We ran HSE06 hybrid DFT on monoclinic C<sub>14</sub>H<sub>10</sub>CdO<sub>6</sub> (P2/c) and found that its calculated band gap is 3.94 eV.
We ran r2SCAN meta-GGA on Ca4Pt (I41/amd) and found that its mean atomic volume is 34.6 Å³ per atom.
We ran r2SCAN meta-GGA on orthorhombic BaNi<sub>2</sub>Al (Pmmn) and found that its density of electronic states at ε<sub>F</sub> is 0.43 per eV per atom.
We ran r2SCAN meta-GGA on tetragonal VCrPd<sub>6</sub> (P4/mmm) and found that its heat of formation is -0.23 eV/atom.